Computed values

We ran HSE06 on IrSbS (space group Pca21) and found that its calculated E$_{g}$ is 1.80 eV.